With DFT-LDA, we obtain for H3F2 (P1) (at 3 GPa) a lowest optical phonon at the zone centre (negative if imaginary) of 50.85 cm⁻¹. With HISS, we obtain for Ca2SnSe2S2 (Pbam) a shear modulus (Hill average) of 30.43 GPa, a Young's modulus (Hill average) of 76.84 GPa, a highest zone-centre vibration of the computed cell of 319.3 cm⁻¹, a Poisson's ratio (Hill average) of 0.263, a longitudinal speed of sound in a polycrystal of 4.796 km/s and a transverse speed of sound in a polycrystal of 2.721 km/s.